Relaxed structures from a DFT study of N on Ge's site at the perfect screw dislocation in Ge (Fd-3m)

They can include metastable forms and reference structures, such as a clean host or a free molecule. Learned potentials proposed many of the starting structures, and made any amorphous part.

The defect in the dipole's cell (Ge575N, charge +1), relaxed in r2SCAN:
576
Lattice="21.2816 -19.7002 2.0054 20.7081 19.7002 -2.014 0 0 16.0607" pbc="T T T"
Ge 30.178 10.241 -1.006
Ge 27.847 9.457 -0.783
Ge 13.861 6.916 -0.666
Ge 13.864 9.38 -0.734
Ge 25.533 6.182 -0.577
Ge 16.185 10.209 -0.588
Ge 23.177 10.282 -0.576
Ge 25.489 13.587 -0.613
Ge 18.553 6.14 -0.497
Ge 20.868 6.98 -0.488
Ge 20.858 9.443 -0.531
Ge 16.184 12.672 -0.549
Ge 23.168 12.747 -0.519
Ge 18.498 13.509 -0.474
Ge 18.587 3.679 -0.349
Ge 18.474 15.969 -0.329
Ge 20.778 16.823 -0.312
Ge 14.188 -0.472 0.048
Ge 33.601 0.152 -0.017
Ge 16.447 0.38 -0.036
Ge 40.783 0.402 0.005
Ge 20.699 19.279 -0.049
Ge 5.83 0.475 0.086
Ge 25.76 -3.661 0.409
Ge 14.114 -2.939 0.377
Ge 30.386 0.371 0.369
Ge 5.71 2.926 0.375
Ge 36.006 3.551 0.422
Ge 28.081 -2.84 0.579
Ge 33.657 2.671 0.562
Ge 8.042 3.679 0.63
Ge 11.835 -3.877 0.67
Ge 8.043 6.161 0.73
Ge 11.828 -6.299 0.751
Ge 30.48 -6.934 0.863
Ge 31.359 6.948 0.871
Ge 31.36 9.414 0.949
Ge 10.359 9.435 1.003
Ge 9.474 -6.995 1.084
Ge 10.357 6.964 1.086
Ge 32.781 -6.108 1.216
Ge 29.029 3.765 1.234
Ge 29.018 6.206 1.178
Ge 12.692 10.216 1.228
Ge 32.782 -3.613 1.317
Ge 26.681 10.281 1.271
Ge 26.676 12.753 1.34
Ge 7.063 -2.775 1.439
Ge 12.748 2.803 1.4
Ge 15.046 6.112 1.388
Ge 24.363 7.003 1.441
Ge 17.36 9.405 1.435
Ge 24.353 9.467 1.412
Ge 15.067 3.647 1.544
Ge 22.044 6.168 1.525
Ge 17.367 6.942 1.485
Ge 19.678 10.242 1.476
Ge 19.668 12.703 1.527
Ge 15.016 13.48 1.454
Ge 21.981 13.545 1.513
Ge 4.748 -3.642 1.561
Ge 35.122 -2.932 1.629
Ge 26.73 2.901 1.563
Ge 10.751 -0.566 1.678
Ge 19.764 2.86 1.692
Ge 22.072 3.704 1.663
Ge 21.949 16.005 1.665
Ge 34.984 -0.488 1.942
Ge 26.742 0.439 1.864
Ge 17.544 -0.448 2.031
Ge 24.453 -0.396 1.961
Ge 2.276 0.439 1.989
Ge 12.968 0.373 1.963
Ge 19.848 0.402 1.972
Ge 37.298 0.369 2.011
Ge 6.967 -0.339 2.116
Ge 20.028 -16.842 2.284
Ge 22.334 -15.985 2.3
Ge 22.247 -3.694 2.302
Ge 17.597 -2.91 2.28
Ge 24.555 -2.843 2.347
Ge 22.319 -13.525 2.439
Ge 19.96 -7.004 2.443
Ge 15.289 -3.754 2.386
Ge 37.248 2.816 2.372
Ge 4.537 3.742 2.388
Ge 17.632 -12.795 2.486
Ge 24.633 -12.681 2.513
Ge 17.64 -10.322 2.536
Ge 24.638 -10.218 2.547
Ge 19.961 -9.471 2.49
Ge 15.302 -6.216 2.529
Ge 22.277 -6.156 2.451
Ge 15.305 -13.656 2.582
Ge 26.967 -6.914 2.623
Ge 10.624 -2.893 2.617
Ge 12.986 -9.508 2.74
Ge 26.955 -9.373 2.687
Ge 12.989 -7.053 2.745
Ge 29.338 -3.653 2.705
Ge 32.525 3.631 2.683
Ge 29.307 -6.122 2.819
Ge 9.195 3.012 2.764
Ge 32.54 6.101 2.813
Ge 9.097 0.601 3.049
Ge 30.145 0.571 2.994
Ge 30.18 10.255 3.013
Ge 33.976 -7.024 3.226
Ge 8.301 -6.134 3.162
Ge 30.184 2.985 3.217
Ge 11.544 6.121 3.165
Ge 27.858 6.992 3.247
Ge 27.851 9.458 3.248
Ge 8.313 -3.657 3.284
Ge 11.548 3.649 3.312
Ge 13.862 9.403 3.287
Ge 31.651 -2.881 3.374
Ge 25.532 6.189 3.442
Ge 13.868 6.936 3.354
Ge 16.189 10.211 3.431
Ge 23.173 10.275 3.436
Ge 25.484 13.575 3.389
Ge 18.544 6.133 3.516
Ge 20.862 6.974 3.522
Ge 20.853 9.437 3.482
Ge 16.183 12.671 3.473
Ge 23.164 12.738 3.493
Ge 18.496 13.512 3.545
Ge 36.295 -3.766 3.618
Ge 3.543 -2.837 3.629
Ge 16.259 2.826 3.613
Ge 25.554 3.728 3.567
Ge 38.594 -2.916 3.708
Ge 23.246 2.892 3.688
Ge 18.574 3.67 3.661
Ge 18.476 15.974 3.697
Ge 20.777 16.825 3.711
Ge 27.997 -0.349 3.873
Ge 38.529 -0.459 3.966
Ge 3.369 -0.392 3.988
Ge 21.027 -0.418 3.999
Ge 16.309 0.375 3.987
Ge 23.319 0.435 3.953
Ge 40.826 0.398 4.003
Ge 20.687 19.279 4.004
Ge 13.988 -0.485 4.098
Ge 33.984 0.358 4.069
Ge 5.629 0.46 4.066
Ge 23.513 -16.807 4.281
Ge 18.851 -16.032 4.325
Ge 18.769 -3.728 4.303
Ge 21.075 -2.876 4.277
Ge 18.794 -6.191 4.444
Ge 25.756 -3.638 4.419
Ge 14.113 -2.937 4.391
Ge 31.775 -0.579 4.367
Ge 5.706 2.925 4.393
Ge 36.064 3.638 4.441
Ge 18.83 -13.57 4.471
Ge 25.805 -13.5 4.523
Ge 21.146 -12.722 4.456
Ge 21.144 -10.259 4.5
Ge 23.462 -9.415 4.539
Ge 16.48 -7.031 4.523
Ge 23.46 -6.95 4.486
Ge 28.074 -2.782 4.544
Ge 14.16 -12.8 4.635
Ge 16.479 -9.496 4.559
Ge 25.78 -6.106 4.584
Ge 11.779 -3.69 4.646
Ge 33.749 2.791 4.586
Ge 28.126 -12.682 4.696
Ge 14.165 -10.34 4.699
Ge 28.13 -10.225 4.71
Ge 7.985 3.863 4.686
Ge 11.784 -6.172 4.752
Ge 7.997 6.282 4.764
Ge 30.472 -6.986 4.894
Ge 31.357 6.947 4.886
Ge 30.459 -9.446 4.966
Ge 10.363 9.43 5.026
Ge 31.358 9.414 4.962
Ge 9.468 -6.975 5.108
Ge 10.352 6.97 5.099
Ge 32.825 -6.297 5.234
Ge 29.034 6.161 5.226
Ge 32.836 -3.88 5.315
Ge 29.029 3.694 5.317
Ge 12.695 10.202 5.276
Ge 26.666 10.301 5.282
Ge 7.072 -2.815 5.421
Ge 15.042 6.106 5.41
Ge 24.348 9.467 5.427
Ge 26.661 12.761 5.357
Ge 12.759 2.767 5.45
Ge 22.038 6.17 5.537
Ge 17.368 6.935 5.504
Ge 24.354 7.005 5.456
Ge 17.36 9.399 5.454
Ge 19.68 10.24 5.493
Ge 19.672 12.704 5.543
Ge 15.015 13.481 5.476
Ge 21.989 13.548 5.528
Ge 4.753 -3.662 5.563
Ge 35.115 -2.947 5.622
Ge 26.709 2.915 5.588
Ge 15.075 3.632 5.569
Ge 9.062 0.555 5.696
Ge 19.756 2.861 5.701
Ge 22.064 3.709 5.673
Ge 21.96 16.011 5.681
Ge 26.817 0.462 5.872
Ge 17.545 -0.452 5.993
Ge 35.185 -0.486 5.986
Ge 6.845 -0.386 5.984
Ge 24.505 -0.387 5.983
Ge 19.832 0.402 5.954
Ge 37.439 0.368 6.038
Ge 12.851 0.329 6.129
Ge 2.278 0.436 6.062
Ge 20.038 -16.846 6.296
Ge 22.344 -15.995 6.312
Ge 22.253 -3.685 6.319
Ge 17.591 -2.91 6.286
Ge 15.285 -3.758 6.404
Ge 24.563 -2.834 6.368
Ge 37.272 2.815 6.379
Ge 4.534 3.743 6.403
Ge 22.324 -13.534 6.453
Ge 17.657 -12.759 6.503
Ge 24.638 -12.69 6.528
Ge 19.971 -9.454 6.508
Ge 19.966 -6.992 6.463
Ge 15.304 -6.22 6.536
Ge 22.281 -6.147 6.47
Ge 15.34 -13.6 6.607
Ge 17.654 -10.296 6.554
Ge 24.634 -10.23 6.562
Ge 26.954 -6.949 6.63
Ge 9.194 2.881 6.634
Ge 12.982 -9.502 6.725
Ge 26.958 -9.414 6.695
Ge 12.982 -7.039 6.709
Ge 29.273 -3.666 6.677
Ge 32.512 3.63 6.709
Ge 29.277 -6.135 6.824
Ge 10.626 -3.021 6.779
Ge 32.528 6.105 6.831
Ge 31.716 -0.627 6.956
Ge 30.177 10.249 7.027
Ge 10.721 -0.61 7.064
Ge 8.281 -6.131 7.186
Ge 31.623 -3.036 7.229
Ge 11.524 6.118 7.178
Ge 27.836 7.033 7.238
Ge 27.84 9.481 7.248
Ge 33.982 -7.049 7.299
Ge 8.274 -3.659 7.331
Ge 30.184 2.893 7.319
Ge 11.507 3.642 7.299
Ge 13.86 9.388 7.32
Ge 13.859 6.922 7.377
Ge 16.186 10.207 7.447
Ge 25.492 13.581 7.418
Ge 18.556 6.139 7.536
Ge 25.524 6.196 7.454
Ge 20.873 6.977 7.543
Ge 20.86 9.441 7.501
Ge 23.18 10.279 7.455
Ge 16.183 12.667 7.488
Ge 23.169 12.744 7.512
Ge 36.281 -3.761 7.626
Ge 3.564 -2.841 7.639
Ge 16.282 2.831 7.64
Ge 25.536 3.739 7.591
Ge 18.497 13.51 7.561
Ge 38.582 -2.913 7.728
Ge 23.23 2.895 7.7
Ge 18.591 3.678 7.683
Ge 18.472 15.971 7.709
Ge 20.776 16.823 7.724
Ge 33.834 0.299 7.927
Ge 23.279 0.435 7.942
Ge 38.52 -0.461 8.041
Ge 3.503 -0.392 8.02
Ge 20.982 -0.417 8.001
Ge 27.833 -0.393 7.988
Ge 16.455 0.381 7.995
Ge 40.799 0.401 8.049
Ge 20.685 19.279 8.007
Ge 14.194 -0.47 8.078
Ge 5.825 0.474 8.122
Ge 30.033 0.581 8.221
Ge 23.509 -16.805 8.309
Ge 18.865 -16.026 8.339
Ge 18.763 -3.722 8.316
Ge 21.07 -2.874 8.29
Ge 25.754 -3.658 8.432
Ge 14.118 -2.937 8.408
Ge 5.707 2.925 8.409
Ge 36.06 3.614 8.441
Ge 18.84 -13.565 8.484
Ge 25.806 -13.498 8.548
Ge 21.152 -12.721 8.468
Ge 21.147 -10.26 8.514
Ge 16.472 -7.028 8.542
Ge 23.458 -6.957 8.502
Ge 18.788 -6.186 8.461
Ge 16.477 -9.491 8.577
Ge 23.462 -9.418 8.554
Ge 25.775 -6.121 8.595
Ge 28.068 -2.816 8.582
Ge 33.746 2.744 8.566
Ge 14.15 -12.779 8.652
Ge 14.15 -10.31 8.713
Ge 11.837 -3.874 8.7
Ge 8.04 3.68 8.664
Ge 28.118 -12.661 8.763
Ge 28.125 -10.208 8.756
Ge 11.829 -6.296 8.781
Ge 8.042 6.162 8.766
Ge 30.461 -6.97 8.903
Ge 31.357 6.963 8.908
Ge 30.46 -9.434 8.982
Ge 10.357 9.439 9.044
Ge 31.363 9.425 8.982
Ge 9.475 -6.989 9.114
Ge 10.356 6.967 9.123
Ge 32.783 -6.192 9.249
Ge 29.001 6.274 9.227
Ge 32.777 -3.736 9.336
Ge 28.995 3.857 9.29
Ge 12.682 10.241 9.287
Ge 26.683 10.28 9.314
Ge 12.75 2.803 9.434
Ge 15.048 6.113 9.426
Ge 24.354 9.468 9.447
Ge 26.678 12.752 9.377
Ge 7.064 -2.776 9.47
Ge 17.37 6.942 9.518
Ge 24.365 7.005 9.48
Ge 17.361 9.405 9.47
Ge 19.68 10.241 9.509
Ge 15.008 13.488 9.482
Ge 21.983 13.544 9.545
Ge 4.751 -3.646 9.593
Ge 35.093 -2.941 9.626
Ge 26.715 2.923 9.591
Ge 15.069 3.648 9.579
Ge 22.047 6.167 9.56
Ge 19.668 12.703 9.56
Ge 10.754 -0.566 9.709
Ge 19.767 2.859 9.728
Ge 22.076 3.703 9.703
Ge 21.948 16.004 9.698
Ge 26.633 0.464 9.913
Ge 34.937 -0.496 9.982
Ge 24.381 -0.391 10.005
Ge 2.266 0.439 10.034
Ge 12.972 0.373 9.995
Ge 19.855 0.403 10.015
Ge 37.261 0.358 10.044
Ge 17.549 -0.448 10.068
Ge 6.969 -0.339 10.147
Ge 20.034 -16.842 10.318
Ge 22.338 -15.985 10.333
Ge 22.249 -3.691 10.333
Ge 17.601 -2.909 10.313
Ge 15.292 -3.752 10.418
Ge 24.555 -2.835 10.375
Ge 37.244 2.81 10.4
Ge 4.536 3.747 10.423
Ge 22.32 -13.525 10.472
Ge 17.654 -12.769 10.515
Ge 24.633 -12.681 10.545
Ge 19.97 -9.46 10.522
Ge 19.965 -6.997 10.476
Ge 22.279 -6.151 10.485
Ge 15.335 -13.615 10.608
Ge 17.652 -10.304 10.568
Ge 24.636 -10.22 10.579
Ge 26.961 -6.917 10.649
Ge 15.305 -6.213 10.561
Ge 10.626 -2.893 10.648
Ge 26.95 -9.373 10.717
Ge 29.326 -3.648 10.701
Ge 32.544 3.626 10.692
Ge 12.989 -9.501 10.771
Ge 12.992 -7.048 10.776
Ge 29.29 -6.112 10.842
Ge 30.162 0.559 10.781
Ge 9.196 3.013 10.795
Ge 32.549 6.095 10.834
Ge 30.182 10.256 11.048
Ge 9.099 0.602 11.079
Ge 8.302 -6.134 11.194
Ge 30.197 2.952 11.186
Ge 11.545 6.124 11.198
Ge 33.954 -6.988 11.307
Ge 8.315 -3.657 11.315
Ge 31.618 -2.811 11.271
Ge 11.549 3.65 11.344
Ge 27.863 6.993 11.313
Ge 13.859 9.413 11.327
Ge 27.853 9.46 11.3
Ge 13.868 6.943 11.39
Ge 25.486 13.573 11.424
Ge 18.546 6.132 11.548
Ge 25.535 6.19 11.484
Ge 20.855 9.436 11.514
Ge 16.187 10.219 11.461
Ge 23.174 10.273 11.47
Ge 16.177 12.681 11.502
Ge 23.166 12.736 11.524
Ge 36.273 -3.758 11.629
Ge 16.262 2.822 11.645
Ge 25.566 3.729 11.613
Ge 20.864 6.972 11.556
Ge 18.493 13.517 11.574
Ge 38.573 -2.908 11.736
Ge 3.544 -2.839 11.662
Ge 23.255 2.891 11.731
Ge 18.577 3.668 11.695
Ge 18.464 15.979 11.721
Ge 20.77 16.827 11.74
Ge 28.025 -0.3 11.821
Ge 38.454 -0.454 12.027
Ge 3.374 -0.393 12.022
Ge 16.312 0.372 12.021
Ge 23.325 0.436 12.024
Ge 20.68 19.282 12.03
Ge 13.99 -0.487 12.13
Ge 21.032 -0.416 12.055
Ge 33.754 0.279 12.073
Ge 40.775 0.398 12.055
Ge 5.631 0.462 12.098
Ge 23.511 -16.804 12.318
Ge 18.774 -3.726 12.336
Ge 21.082 -2.875 12.312
Ge 18.847 -16.034 12.357
Ge 25.782 -3.616 12.443
Ge 14.114 -2.938 12.423
Ge 31.493 -0.626 12.409
Ge 5.708 2.927 12.424
Ge 18.832 -13.57 12.502
Ge 21.148 -12.719 12.488
Ge 21.149 -10.254 12.532
Ge 23.472 -6.939 12.518
Ge 18.796 -6.188 12.477
Ge 28.095 -2.72 12.546
Ge 36.037 3.614 12.463
Ge 25.808 -13.492 12.556
Ge 16.482 -9.492 12.591
Ge 23.468 -9.405 12.571
Ge 16.482 -7.029 12.555
Ge 25.794 -6.084 12.613
Ge 33.729 2.735 12.596
Ge 14.165 -12.795 12.661
Ge 28.128 -12.668 12.73
Ge 14.168 -10.337 12.729
Ge 28.136 -10.206 12.742
Ge 11.78 -3.69 12.678
Ge 7.987 3.868 12.716
Ge 11.785 -6.172 12.784
Ge 8 6.289 12.793
Ge 30.476 -6.943 12.922
Ge 31.366 6.931 12.911
Ge 30.462 -9.412 12.999
Ge 31.36 9.402 12.992
Ge 9.469 -6.975 13.142
Ge 10.353 6.982 13.128
Ge 10.364 9.446 13.052
Ge 32.788 -6.145 13.301
Ge 32.759 -3.666 13.349
Ge 29.064 6.093 13.265
Ge 12.687 10.241 13.304
Ge 26.667 10.301 13.324
Ge 29.093 3.591 13.353
Ge 15.045 6.098 13.435
Ge 26.661 12.762 13.394
Ge 7.073 -2.816 13.451
Ge 12.759 2.764 13.479
Ge 17.367 6.937 13.532
Ge 24.355 7.003 13.493
Ge 17.36 9.402 13.481
Ge 24.348 9.466 13.462
Ge 19.68 10.241 13.521
Ge 15.009 13.496 13.505
Ge 4.755 -3.664 13.595
Ge 35.096 -2.946 13.636
Ge 26.744 2.897 13.625
Ge 15.075 3.627 13.597
Ge 22.038 6.169 13.572
Ge 19.672 12.705 13.569
Ge 21.989 13.549 13.556
Ge 9.065 0.554 13.723
Ge 19.759 2.86 13.736
Ge 22.068 3.708 13.71
Ge 21.958 16.012 13.706
Ge 26.937 0.448 13.913
Ge 17.545 -0.454 14.031
Ge 34.986 -0.509 14.009
Ge 6.85 -0.387 14.012
Ge 24.584 -0.383 14.036
Ge 19.832 0.402 13.999
Ge 2.275 0.438 14.089
Ge 37.285 0.353 14.102
Ge 12.849 0.327 14.159
Ge 20.027 -16.844 14.333
Ge 22.338 -15.991 14.347
Ge 17.592 -2.912 14.318
Ge 15.285 -3.76 14.436
Ge 22.268 -3.681 14.352
Ge 24.584 -2.833 14.398
Ge 37.233 2.802 14.415
Ge 4.536 3.748 14.432
Ge 22.328 -13.525 14.485
Ge 17.648 -12.768 14.532
Ge 19.97 -9.455 14.539
Ge 19.969 -6.991 14.494
Ge 22.287 -6.144 14.501
Ge 15.331 -13.618 14.632
Ge 24.647 -12.671 14.559
Ge 17.652 -10.302 14.584
Ge 24.654 -10.202 14.593
Ge 15.303 -6.222 14.567
Ge 26.985 -9.363 14.724
Ge 12.981 -7.043 14.741
Ge 27.005 -6.876 14.66
Ge 29.358 -3.481 14.705
Ge 9.196 2.881 14.661
Ge 32.541 3.616 14.716
Ge 12.982 -9.507 14.757
Ge 10.626 -3.022 14.81
Ge 29.345 -6.01 14.852
Ge 32.536 6.093 14.859
Ge 10.719 -0.611 15.093
Ge 8.281 -6.131 15.219
Ge 11.525 6.117 15.202
Ge 33.963 -6.993 15.322
Ge 11.507 3.642 15.326
Ge 27.853 6.997 15.262
Ge 8.274 -3.659 15.363
Ge 31.68 -2.543 15.35
Ge 30.294 2.734 15.368
Ge 25.555 3.722 15.62
Ge 36.267 -3.746 15.653
Ge 3.563 -2.84 15.666
Ge 16.279 2.829 15.668
Ge 23.242 2.89 15.732
Ge 38.573 -2.911 15.757
N 31.87 -0.672 15.873
Ge 38.495 -0.457 16.048
Ge 3.511 -0.39 16.041
Ge 21.006 -0.418 16.035
Ge 28.054 -0.425 16.042
Ge 23.317 0.431 15.975
Ge 23.51 -16.802 16.339
Ge 18.765 -3.722 16.347
Ge 21.074 -2.875 16.32
Ge 18.838 -16.038 16.373
Ge 18.827 -13.576 16.515
Ge 21.144 -12.726 16.499
Ge 21.145 -10.263 16.544
Ge 23.464 -6.956 16.531
Ge 18.787 -6.187 16.491
Ge 25.811 -13.49 16.577
Ge 16.475 -9.495 16.607
Ge 23.463 -9.417 16.584
Ge 16.471 -7.031 16.572
Ge 25.785 -6.119 16.627
Ge 14.152 -12.79 16.68
Ge 14.151 -10.318 16.744
Ge 28.123 -12.648 16.79
Ge 28.135 -10.19 16.782
Ge 30.468 -9.409 17.006
